Calculated properties

- the reaction CH2C(C)CH* + O* → CH2C(C)C* + OH* on Ru(0001): RPBE//rev-vdW-DF2 (remark: not checked against measurements) energy of reaction with all species adsorbed separately 1.00 eV
- clean Mo(110), reaction Ru(tmm)(CO)3 → Ru(tmm)(CO)2* + CO* (Ru(tmm)(CO)3 = tricarbonyl(trimethylenemethane)ruthenium) at a full inhibitor layer of trimethoxy(propyl)silane (bound by Si(nPr)(OMe)3 → SiC5H13O2* + CH2O* + ½ H2; 2.0 per nm²), slab cell with a surface area of 1.54 nm²: r2SCAN+rVV10 (remark: not checked against measurements; the inhibitors move aside, over an unknown barrier) reaction energy to the adsorbed products, relative to the separated reactants -1.09 eV
- non-crystalline SiO2 with 4.1 surface OH groups per square nanometer, reaction O-H* + Ru(PhEt)(Et-chd) → O-Ru(Et-chd)(PhEt·H)* (Ru(PhEt)(Et-chd) = (1-ethyl-1,4-cyclohexadiene)(ethylbenzene)ruthenium), slab cell with a surface area of 1.45 nm²: rev-vdW-DF2//r2SCAN+rVV10 (remark: not checked against measurements; one patch of a glass that a learned potential made; the slab has a lower form) reaction energy to the adsorbed products, relative to the separated reactants -0.82 eV